DFT results

| formula | symmetry | method | ionisation energy [eV] |
|---|---|---|---|
| MnFeS2(01-11) surface | P-3m1 | DFT-r2SCAN | 4.8 |